Calculated properties

When CaBeSiO₄ [I4̄] is calculated with PBE, the density ρ is 2.83 g cm⁻³, the ΔE vs. competing phases is 15 meV/atom and the cohesive energy of the solid is 6.16 eV atom⁻¹.

We ran r²SCAN+rVV10 on Li₃Mn₂Cr₃S₈ [P3̄m1] and found that its density ρ is 3.57 g cm⁻³, its ΔE vs. competing phases is 31 meV/atom and its cohesive energy of the solid is 4.21 eV atom⁻¹.

When NdMnGeH [P4/nmm] is calculated with r²SCAN, the density ρ is 6.78 g cm⁻³, the ΔE vs. competing phases is -74 meV/atom and the DOS at EF is 0.03 per eV per atom.

When FeNbO₄ [C2/m] is calculated with r²SCAN+U, the density ρ is 4.60 g cm⁻³ and the ΔE vs. competing phases is -17 meV/atom.

When SrAlSi [P6₃/mmc] is calculated with r²SCAN, the density ρ is 3.16 g cm⁻³, the ΔE vs. competing phases is 9 meV/atom, the cohesive energy of the solid is 3.81 eV atom⁻¹ and the DOS at EF is 0.38 per eV per atom.

When LiRa₂OsO₆ [Fm3̄m] is calculated with r²SCAN, the density ρ is 8.78 g cm⁻³, the cohesive energy of the solid is 5.15 eV atom⁻¹ and the DOS at EF is 0.31 per eV per atom.

When RbBa₂Nb₃O₁₀ [P4/mmm] is calculated with r²SCAN, the density ρ is 5.39 g cm⁻³, the ΔE vs. competing phases is 0 meV/atom and the cohesive energy of the solid is 6.33 eV atom⁻¹.

When GdAs [Fm3̄m] is calculated with r²SCAN+rVV10, the density ρ is 7.66 g cm⁻³, the cohesive energy of the solid is 5.44 eV atom⁻¹ and the DOS at EF is 0.082 per eV per atom.

We ran r²SCAN+rVV10 on Rb₂V₂OS₂ [I4/mmm] and found that its density ρ is 4.19 g cm⁻³ and its cohesive energy of the solid is 4.47 eV atom⁻¹.

We ran r²SCAN on OsTa₃S₆ [P6₃22] and found that its density ρ is 9.00 g cm⁻³, its cohesive energy of the solid is 6.02 eV atom⁻¹ and its DOS at EF is 0.351 per eV per atom.

When Np₂In₅Sn [Pbam] is calculated with r²SCAN, the density ρ is 9.57 g cm⁻³, the ΔE vs. competing phases is -31 meV/atom, the cohesive energy of the solid is 3.42 eV atom⁻¹ and the DOS at EF is 0.46 per eV per atom.

When PtTiF₆ [R3̄] is calculated with r²SCAN, the density ρ is 5.42 g cm⁻³ and the cohesive energy of the solid is 4.57 eV atom⁻¹.

We ran r²SCAN+U on CoCr₄O₁₀ [P4₂/mnm] and found that its density ρ is 5.09 g cm⁻³, its ΔE vs. competing phases is 43 meV/atom and its DOS at EF is 0.16 per eV per atom.

We ran r²SCAN on MgIrPdGa [F4̄3m] and found that its density ρ is 11.32 g cm⁻³, its cohesive energy of the solid is 4.54 eV atom⁻¹ and its DOS at EF is 0.36 per eV per atom.

As measured, USi (orthorhombic, Pnma) has a density of 10.4 g/cm³ (theoretical density). We ran r²SCAN on USi [Imma] (no spin) and found that its density ρ is 12.28 g cm⁻³, its cohesive energy of the solid is 5.44 eV atom⁻¹ and its DOS at EF is 1.273 per eV per atom.

We ran r²SCAN+U+rVV10 on Cu₃MoCl₆ [P31m] and found that its density ρ is 3.88 g cm⁻³ and its ΔE vs. competing phases is 71 meV/atom.

Experiment gives Cd3P2 (tetragonal Zn3P2 type, P42/nmc) a density of 5.6 g/cm³ (X-ray). We ran r²SCAN on Cd₃P₂ [P3̄m1] (without spin polarization) and found that its density ρ is 6.18 g cm⁻³, its cohesive energy of the solid is 2.06 eV atom⁻¹ and its DOS at EF is 0.089 per eV per atom.

When AuCu3-type ScPd₃ is calculated with PBE, the density ρ is 9.40 g cm⁻³, the ΔE vs. competing phases is -321 meV/atom, the cohesive energy of the solid is 4.66 eV atom⁻¹ and the DOS at EF is 0.67 per eV per atom.

We ran r²SCAN on LiAuF₄ [C2/c] and found that its density ρ is 6.04 g cm⁻³, its ΔE vs. competing phases is -92 meV/atom and its cohesive energy of the solid is 3.34 eV atom⁻¹.

We ran r²SCAN+rVV10 on Si(BO₃)F [R3] and found that its density ρ is 2.03 g cm⁻³ and its cohesive energy of the solid is 6.30 eV atom⁻¹.

We ran r²SCAN on La₂Ti₂Ge₂O₁₁ [C2/m] and found that its density ρ is 5.80 g cm⁻³, its ΔE vs. competing phases is 58 meV/atom and its cohesive energy of the solid is 6.25 eV atom⁻¹.

We ran r²SCAN on KTlI₂ [C2/m] and found that its density ρ is 4.21 g cm⁻³, its ΔE vs. competing phases is 37 meV/atom and its cohesive energy of the solid is 2.56 eV atom⁻¹.

We ran PBE on Cs6Te2S [Immm] and found that its density ρ is 3.60 g cm⁻³, its ΔE vs. competing phases is 11 meV/atom and its cohesive energy of the solid is 2.38 eV atom⁻¹.

We ran PBE on rock-salt LuBi [Fm3̄m] and found that its density ρ is 10.51 g cm⁻³, its ΔE vs. competing phases is -225 meV/atom, its cohesive energy of the solid is 4.07 eV atom⁻¹ and its DOS at EF is 0.15 per eV per atom.

When K₂SiAs₂ [Ibam] is calculated with PBE, the density ρ is 2.79 g cm⁻³ and the cohesive energy of the solid is 2.91 eV atom⁻¹.

When SrPd2Ge [R-3m] is calculated with r²SCAN, the density ρ is 7.93 g cm⁻³, the cohesive energy of the solid is 4.18 eV atom⁻¹ and the DOS at EF is 0.22 per eV per atom.

We ran r²SCAN on GdRu₂Si₂ [I4/mmm] and found that its density ρ is 8.25 g cm⁻³, its ΔE vs. competing phases is -167 meV/atom, its cohesive energy of the solid is 6.13 eV atom⁻¹ and its DOS at EF is 0.46 per eV per atom.

In experiments on ScMnSi (P-62m), the density is 4.44 g/cm³ (Fe2P type, X-ray density, X-ray diffraction). We ran r²SCAN on ScMnSi [P-62m] and found that its density ρ is 4.30 g cm⁻³, its ΔE vs. competing phases is 15 meV/atom, its cohesive energy of the solid is 4.64 eV atom⁻¹ and its DOS at EF is 0.71 per eV per atom.

When BaMnSbF [P4/nmm] is calculated with r²SCAN+rVV10, the density ρ is 5.72 g cm⁻³, the ΔE vs. competing phases is -54 meV/atom and the cohesive energy of the solid is 4.44 eV atom⁻¹.

We ran r²SCAN on CsTlHfO₃ [C2/m] and found that its density ρ is 7.06 g cm⁻³, its ΔE vs. competing phases is 30 meV/atom and its cohesive energy of the solid is 5.38 eV atom⁻¹.

We ran r²SCAN on Li2Pd2Sn [R-3m] and found that its density ρ is 7.35 g cm⁻³, its cohesive energy of the solid is 3.48 eV atom⁻¹ and its DOS at EF is 0.308 per eV per atom.

When LiLa₂MoO₆ [P2₁/c] is calculated with r²SCAN, the density ρ is 6.32 g cm⁻³, the ΔE vs. competing phases is 16 meV/atom and the cohesive energy of the solid is 6.22 eV atom⁻¹.